Computed values

- TaIr₃(111) (Pm3̄m) on an Al₂O₃(0001) (R3̄c) substrate: r2SCAN+rVV10 (remark: this method failed a lab check: work of separation) work of separation 1.97 J/m²